First-principles data

| Compound | System | Theory | Remark | Result |
|---|---|---|---|---|
| free-standing (100) slab of monoclinic (P21/c) HfO2 with 6 cation layers | with 4 H2O taken up on each face per 27 Å² cell | PBEsol on r2SCAN+rVV10 geometries | not checked against measurements | energy relative to the bulk monoclinic (P21/c) phase and free H2O at 0 K -286.6 meV per cation |
| slab model of the antipolar orthorhombic Pbca Hf0.5Zr0.5O2 (001) surface (free-standing, 6 cation layers) | indexed on a 10.0 × 5.2 × 5.1 Å cell, Hf and Zr in alternate planes, with 5 H2O taken up on each face per 53 Å² cell | PBEsol on r2SCAN+rVV10 geometries | not checked against measurements | energy relative to the bulk monoclinic (P21/c) phase and free H2O at 0 K -91.5 meV per cation; energy of the crystal that it was cut from relative to the bulk monoclinic (P21/c) phase 41.1 meV per cation |
| free-standing (001) slab of monoclinic (P21/c) ZrO2 with 6 cation layers | with 2 H2O taken up on each face per 27 Å² cell | r2SCAN+rVV10 | not checked against measurements | energy relative to the bulk monoclinic (P21/c) phase and free H2O at 0 K -14.5 meV per cation |